DFT (r2SCAN) predicts that a CuBiOTe(1 0 0) slab (space group P4/nmm) (6.0 Å thick) has a work function of 3.6 eV. HSE06@PBE predicts that a (0 1 0)-oriented surface of magnesium lead sulfide MgPbS₂ (space group Pmmn) (17.1 Å thick) has a calculated band gap of 2.1 eV.